Simulation summary

Calculations on Al3P2As (space group C222, #21) with r²SCAN+SOC yield a volume of 21 Å³/atom.
Calculations on AgZn2AlS2O2 (space group Fmm2) with r²SCAN+D4 yield a volume of 16 Å³/atom.